{"formula": "WO₂F", "sg": "C2/c", "xc": "Boltzmann equation in r²SCAN+U", "share of the lattice thermal conductivity that is tunnelling between modes at 300 K by the Boltzmann equation in r2SCAN+U [%]": 4.15, "mean width of the phonons, as a share of their frequency, in r2SCAN+U at 300 K [%]": 2.3}